Computed values

| Formula | Symmetry | System | Theory | Remark | Result |
|---|---|---|---|---|---|
| trigonal V$_2$S$_2$SeTe | P3m1, trigonal | indium at the vanadium position (next to 3 Se and 3 Te), doped with 8.33% indium | r2SCAN | - | density of states within about 0.4 eV of the Fermi level 0.393 states/eV per atom; spin polarisation near the Fermi level 13.10 %; net spin moment of the cell 12.44 μB; largest spin moment on one atom 1.574 μB |
| antifluorite Mg2Sn | Fm-3m | - | SCAN | - | density of states within about 0.4 eV of the Fermi level 0.090 states/eV per atom |
| orthorhombic Al$_4$NiCo$_2$Ir | Pmm2, orthorhombic | neutral cobalt-on-nickel antisite, periodic cell with 32 atoms | BLYP | - | density of states within about 0.4 eV of the Fermi level 0.457 states/eV per atom; spin polarisation near the Fermi level 9.38 %; net spin moment of the cell 2.417 μB; largest spin moment on one atom 0.376 μB |
| NaCl-type ScSb | - | - | PBEsol | - | density of states within about 0.4 eV of the Fermi level 0.211 states/eV per atom |
| NaCl-type ThN | - | chlorine at the nitrogen position, sublattice concentration 1/16 | r2SCAN | - | density of states within about 0.4 eV of the Fermi level 0.423 states/eV per atom |
| monoclinic NbSi$_4$C$_5$ | Cm, monoclinic | - | PBEsol | - | density of states within about 0.4 eV of the Fermi level 0.223 states/eV per atom |
| trigonal NbTaC | P3m1, trigonal | scandium at the niobium position (site 1 of 3), doped with 16.7% scandium | PBE | - | density of states within about 0.4 eV of the Fermi level 0.467 states/eV per atom |
| rhombohedral NiCo$_3$GeSi$_3$ | R3, rhombohedral | neutral vacant silicon site, periodic cell with 32 atoms | PBEsol | - | density of states within about 0.4 eV of the Fermi level 0.375 states/eV per atom |
| SnSi2 | P3m1 | neutral Sn vacancy (site 2 of 4), 36-atom cell | r2SCAN | - | density of states within about 0.4 eV of the Fermi level 0.205 states/eV per atom |
| HfTiSi2 | P21/m | - | PBE | - | density of states within about 0.4 eV of the Fermi level 0.368 states/eV per atom |
| trigonal NbTaHf$_2$N$_4$ | P3m1, trigonal | - | r2SCAN | - | density of states within about 0.4 eV of the Fermi level 0.232 states/eV per atom |
| trigonal Ti$_3$TaSe$_8$ | P-3m1, trigonal | neutral vacant selenium site (site 2 of 4), periodic cell with 36 atoms | GFN1-xTB (tight binding) | doubtful: it relaxed to a cell whose proportions differ from the given one's by over 8% | density of states within about 0.4 eV of the Fermi level 1.025 states/eV per atom |
| monoclinic MoSeTe | Pm, monoclinic | antimony at the molybdenum position (next to 2 Mo, 2 Se and 4 Te), doped with 25% antimony | MS2 | - | density of states within about 0.4 eV of the Fermi level 0.444 states/eV per atom |
| NbS2 | - | sheet | r2SCAN | - | density of states within about 0.4 eV of the Fermi level 0.681 states/eV per atom |
| orthorhombic Pd$_2$SiGe | Pmc2$_1$, orthorhombic | - | PBEsol | - | density of states within about 0.4 eV of the Fermi level 0.262 states/eV per atom |
| tetragonal NbTi$_2$N$_3$ | I4/mmm, tetragonal | tin at the niobium position, sublattice concentration 1/5 | r2SCAN | - | density of states within about 0.4 eV of the Fermi level 0.433 states/eV per atom |
| ZrReSi | P31m | - | optB88-vdW | - | density of states within about 0.4 eV of the Fermi level 0.276 states/eV per atom |
| hexagonal TaWTe$_4$ | P-6m2, hexagonal | antimony at the tungsten position, sublattice concentration 1/4 | rev-vdW-DF2 | doubtful | density of states within about 0.4 eV of the Fermi level 0.625 states/eV per atom |
| PtPdSi2 | P21/m | under -3% of biaxial strain in the (010) plane (on the ordered crystal's own axes) | PBE | - | density of states within about 0.4 eV of the Fermi level 0.233 states/eV per atom |
| orthorhombic MoGeSi | Pmn2$_1$, orthorhombic | tungsten at the molybdenum position (next to 5 Ge and 4 Si), doped with 12.5% tungsten | rSCAN | - | density of states within about 0.4 eV of the Fermi level 0.107 states/eV per atom |
| tetragonal VTi$_2$Hf$_2$N$_5$ | I4mm, tetragonal | - | PBEsol | - | density of states within about 0.4 eV of the Fermi level 0.487 states/eV per atom |
| tetragonal Al$_4$Sr | I4/mmm, tetragonal | - | AM05 | - | density of states within about 0.4 eV of the Fermi level 0.303 states/eV per atom |
| hexagonal Rh$_3$Ru$_7$ | P-6m2, hexagonal | platinum at the rhodium position (next to 12 Rh), doped with 16.7% platinum | PBEsol | - | density of states within about 0.4 eV of the Fermi level 0.999 states/eV per atom |
| TaNbC2 | P4/mmm | - | LDA | - | density of states within about 0.4 eV of the Fermi level 0.334 states/eV per atom |